Task: estimate the RPBE on r2SCAN geometries result for Ni-site Ge in amorphous Ni$_{60}$Nb$_{40}$ (mean of the per-site values) (remark: not checked against measurements; a learned potential made the glass; only 2 sites gave a value; sites were chosen for an easy hop of the host's atom).
Answer: binding energy to a neighbouring Ni vacancy (positive if they attract) 0.20 eV and barrier to hop into a neighbouring Ni vacancy 0.13 eV